r2SCAN meta-GGA gives Al substituting for Ti at the coincidence interface of C54 TiSi2(001) with Si-terminated 3C-SiC(111) (substituting on the most compressed Ti site, one solute atom per 0.59 nm², matched at 3:7 surface cells, rotated by 10.7°, SiC strained by 1.6% and 1%, with a the shortest axis and c the longest) (remark: not checked against measurements; an idealized interface, with no sites tried inside the SiC) a segregation energy from a substitutional site in bulk TiSi2 (negative if bound) of -0.62 eV.
r²SCAN-D4//ωB97X-D3(BJ) predicts that the gas-phase dissociative electron attachment e⁻ + Si(nPr)F3 → Si(nPr)F2 + F⁻ (remark: not checked against measurements) has a thermochemical threshold energy at 0 K of 3.60 eV.
harmonic transition-state theory on optB88-vdW//rev-vdW-DF2 gives H2O(a) + I(a) → HI(a) + OH(a) on Mo3Si(110) (Si-terminated) (remark: the same calculation in rev-vdW-DF2 missed its lab check on barriers) a log10 of the forward rate constant in s⁻¹ (200 °C, per site at unit coverages) of 5.3, a log10 of the forward rate constant in s⁻¹ (300 °C, per site at unit coverages) of 6.5, a log10 of the forward rate constant in s⁻¹ (400 °C, per site at unit coverages) of 7.4 and a log10 of the backward rate constant in s⁻¹ (300 °C, per site at unit coverages) of 10.8.
PBE0-D3(BJ)//ωB97X-D3(BJ) predicts that e + YCl3(NH3) → Cl + YCl2(NH3)+ + 2e (dissociative ionization, gas phase) (remark: not checked against measurements) has a thermochemical threshold energy at 0 K of 11.19 eV.
CCSD(T)//ωB97X-D3(BJ) predicts that dissociative electron ionisation of an isolated WO2F2 molecule giving neutral WO2F, F⁺ and 2 outgoing electrons (remark: not checked against measurements) has a thermochemical threshold energy at 0 K of 23.34 eV.
HSE06 on r²SCAN geometries gives a Ga atom (bonded to 4 O at 1.79 to 1.93 Å) in amorphous In-Ga-O with In:Ga = 1:2 (defect-free quenched configuration #2) (remark: such values missed their lab check; a learned potential made the glass) a quadrupole coupling C_Q of ⁷¹Ga of 24.7 MHz.
r²SCAN+rVV10 predicts that Mo(CO)6 on W(110) precovered with 0.5 ML O in threefold hollow sites, (2×1) cell (coverage 0.88 × 10¹⁴ cm⁻², molecular state) (remark: at best metastable, as a reacted form is lower in r2SCAN+rVV10; a bond of the surface opens) has a shortest bond from adsorbate C to surface W of 2.09 Å, a shortest bond from adsorbate O to surface W of 2.02 Å, a shortest bond from adsorbate Mo to surface O of 2.22 Å, a largest change in Mo-C bond length on adsorption of 0.297 Å and a largest change in C-O bond length on adsorption of 0.265 Å.
optB86b-vdW on r²SCAN geometries gives Al diffusing by the vacancy mechanism in molybdenum nitride Mo2N (I41/amd) (at a Mo lattice site with a paired Mo vacancy, rich limits bounded by the pure elements or by spontaneously forming vacancies, no competing compounds included) (remark: the same calculation in r2SCAN missed its lab check; the host's order may not be its lowest; the perfect host can distort, which makes this less sure; may not be converged with the cell's size; diffusion in real samples may be far faster) an activation energy of diffusion with equilibrium vacancies (Mo-rich) of 3.05 eV and an activation energy of diffusion with equilibrium vacancies (N-rich) of 2.80 eV.
LAK on r²SCAN geometries predicts that an In atom (bonded to 6 O; to 5 O without the defect; 2.86 Å from the defect) at interstitial H (charge -1; as a hydroxyl; nearest metals Ga at 2.7 Å, In at 2.7 Å, In at 2.8 Å, In at 2.9 Å and In at 3.1 Å) in amorphous In-Ga-Zn-O (In:Ga:Zn = 2:2:1) (remark: such values missed their lab check, which had only other elements; a learned potential made the glass; metals trap two of the electrons, and in HSE06 such forms are almost never as stable as charge +1) has a quadrupole coupling C_Q of ¹¹⁵In of -205 MHz.
rev-vdW-DF2 predicts that the band of the Si-Si stretch of SiH3 bonded to Si (mixed with the motion of the slab's own bonds; Si-Si stretch of SiH2 bonded to two Si; one mode per cell) at the reacting site after the step Si2H6(g) → Si2H5* + H* (at two bonded surface atoms (bare Si and bare Si)) on otherwise hydrogen-covered silicon (110) face (1.3 nm² surface cell) (remark: the product may have lower forms; less sure, as it couples to atoms that were held) has a harmonic wavenumber of 370 cm-1.
r2SCAN meta-GGA gives an O atom (bonded to 4 Zn; 2.62 Å from the defect) at an O vacancy (charge +2; the missing O was bonded to 4 Zn; nearest metals Zn at 1.9 Å, Zn at 2.0 Å, Zn at 2.1 Å, Zn at 2.5 Å and Zn at 2.9 Å) in amorphous In-Zn-O with In:Zn = 1:5 (remark: not checked against measurements; a learned potential made the glass; without the cell's charged background, about 0.2 eV higher per unit of positive charge; with the core hole its sign may differ) an initial-state O 1s binding-energy shift (relative to its element's mean in the defect-free film) of 0.43 eV and an initial-state O 1s binding-energy shift (relative to the same atom without the defect) of 0.26 eV.
r²SCAN+rVV10 gives an unsupported 6-cation-layer HfO2 (001) slab cleaved from the monoclinic P21/c phase (26 Å² surface cell with 2 O chemisorbed on each side of the slab in a peroxide configuration) (remark: the same calculation in HSE06 missed its lab check; the k-mesh can miss a band edge) an ionisation energy (from the bulk band edge, mean of both faces) of 8.90 eV.